DFT results

stannite copper cobalt germanium sulfide, point defect Cd_Cu, 1 in 8; r2SCAN+rVV10 (remark: not the ground state); net spin moment of the cell 11 μB; largest spin moment on one atom 2.200 μB
gamma-lithium iron(III) oxide, (001) surface, 4.1 Å film; PBEsol; work function 4.8 eV
Ca4H7F (space group P-43m); PBEsol+D3; volume 13 Å³ per atom
ZrSnSSe₃ (space group Pm, no. 6); MS0 (remark: doubtful: it includes the strain energy of another functional's geometry); formation energy -0.9 eV per atom
Sc₂AsS (space group R3̄m, no. 166), (112̄0) surface, 3.7 Å film; CHGNet 0.3.0 (machine-learned potential); surface energy 0.6 J/m²
Co₆BSn₂ (space group Fm3̄m, no. 225); r2SCAN; volume 12 Å³ per atom
Zr₂N₂Te (space group P3̄m1, no. 164); r2SCAN+SOC; density of states within about 0.4 eV of the Fermi level 0.106 states/eV per atom
WPd₈ (space group I4/mmm, no. 139); LDA (remark: doubtful: it includes the strain energy of another functional's geometry); formation energy -0.1 eV per atom
ScV₂Ga₄ (space group I4/mmm, no. 139); r2SCAN+D3(BJ)-ATM; density of states within about 0.2 eV of the Fermi level 0.458 states/eV per atom
Sc3AgIn2 (space group P4/mmm); r2SCAN; density of states within about 0.4 eV of the Fermi level 0.766 states/eV per atom
ScIrCoIn (space group F-43m); PET-OMat-S (machine-learned potential); volume 16 Å³ per atom
Pt₅Cu (space group C2/m, no. 12); HSE06; calculated band gap 0.0 eV
tungsten diarsenide (space group C2/m, no. 12), point defect Hf_W, 1 in 12; TM (remark: doubtful: it includes the strain energy of another functional's geometry); substitution energy -1.8 eV
TiNi₄ (space group I4/m, no. 87), (110) surface, 11.9 Å film; r2SCAN; density of states within about 0.2 eV of the Fermi level 1.137 states/eV per atom
MgLu₂B₆ (space group P6/mmm, no. 191); HSE03; volume 11 Å³ per atom
W₂ReMoS₆Se₂, atomically thin sheet; PBEsol; formation energy -0.7 eV per atom